(101) Hg2SiS4 surface (I-42m), slab thickness = 5.0 Å by r²SCAN -> γ_surf 0.1 J/m^2
(11-20) Y4ZnC2Bi surface (P-6m2), slab thickness = 3.6 Å by MACE-MPA-0 (machine-learned potential) -> γ_surf 0.8 J/m^2